First-principles data

Compound, Symmetry, Case, Theory, Result
rubidium tribromoplumbate, "Pm-3m, no. 221", external pressure of 2 GPa, DFT-LDA, unit-cell parameter a 5.621 Å; mass density 4.978 g cm⁻³; average distance from each atom to its closest neighbor 3.043 Å
ordered In0.75Al0.25P0.25As0.75, "R3m, no. 160", -, DFT-LDA, unit-cell parameter a 4.162 Å; c 40.79 Å; mass density 5.105 g cm⁻³; average distance from each atom to its closest neighbor 2.515 Å; shortest center-to-vertex distance in the P coordination polyhedron 2.522 Å; longest center-to-vertex distance in the P coordination polyhedron 2.539 Å
KHgCl3, "Pm-3m, no. 221", external pressure of 1 GPa, r2SCAN meta-GGA, unit-cell parameter a 5.228 Å; mass density 4.022 g cm⁻³; average distance from each atom to its closest neighbor 2.830 Å; shortest center-to-vertex distance in the Cl coordination polyhedron 2.614 Å; longest center-to-vertex distance in the Cl coordination polyhedron 2.614 Å; volumetric strain -2.689 %
ordered Zr0.5Ti0.5Si0.75Ge0.25, "Pm, no. 6", -, DFT (PBE), unit-cell parameter a 5.220 Å; cell length b 3.708 Å; c 7.395 Å; mass density 5.392 g cm⁻³; average distance from each atom to its closest neighbor 2.560 Å; β (conventional cell) 110.6 °